neutral P atom interacting with a neutral La atom in vacuum, b = 0 trajectory on the lowest electronic state found, as a function of relative translational energy by scalar-relativistic ωB97M-V (remark: not checked against measurements) -> distance of closest approach at 1000 eV 0.573 Å, distance of closest approach at 3000 eV 0.3871 Å
an isolated pair of neutral Be and Si atoms, lowest electronic state found, head-on collision, by centre-of-mass energy by scalar-relativistic Hartree-Fock (remark: not checked against measurements) -> distance of closest approach at 1 eV 1.664 Å, distance of closest approach at 3 eV 1.521 Å, distance of closest approach at 10 eV 1.257 Å, distance of closest approach at 30 eV 0.930 Å, distance of closest approach at 100 eV 0.626 Å, distance of closest approach at 300 eV 0.4248 Å
neutral W atom interacting with a neutral Tl atom in vacuum, b = 0 trajectory on the lowest electronic state found, as a function of relative translational energy by scalar-relativistic PBE0 (remark: not checked against measurements) -> distance of closest approach at 300 eV 1.026 Å, distance of closest approach at 1000 eV 0.782 Å, distance of closest approach at 3000 eV 0.590 Å
neutral Te atom interacting with a neutral Lu atom in vacuum, b = 0 trajectory on the lowest electronic state found, as a function of relative translational energy by scalar-relativistic Hartree-Fock (remark: not checked against measurements) -> distance of closest approach at 1000 eV 0.738 Å, distance of closest approach at 3000 eV 0.544 Å
an isolated pair of neutral Na and Sr atoms, lowest electronic state found, head-on collision, by centre-of-mass energy by scalar-relativistic PBE0 (remark: not checked against measurements) -> distance of closest approach at 1 eV 2.606 Å, distance of closest approach at 3 eV 2.122 Å, distance of closest approach at 10 eV 1.640 Å, distance of closest approach at 30 eV 1.301 Å, distance of closest approach at 100 eV 0.950 Å, distance of closest approach at 300 eV 0.700 Å
an isolated pair of neutral Cd and La atoms, lowest electronic state found, head-on collision, by centre-of-mass energy by scalar-relativistic LDA (remark: not checked against measurements) -> distance of closest approach at 1000 eV 0.729 Å, distance of closest approach at 3000 eV 0.528 Å
neutral He atom interacting with a neutral Cs atom in vacuum, b = 0 trajectory on the lowest electronic state found, as a function of relative translational energy by scalar-relativistic r2SCAN (remark: not checked against measurements) -> distance of closest approach at 1000 eV 0.2941 Å, distance of closest approach at 3000 eV 0.170 Å
an isolated pair of neutral O and Os atoms, lowest electronic state found, head-on collision, by centre-of-mass energy by scalar-relativistic ωB97M-V (remark: not checked against measurements) -> distance of closest approach at 300 eV 0.680 Å, distance of closest approach at 1000 eV 0.4828 Å, distance of closest approach at 3000 eV 0.328 Å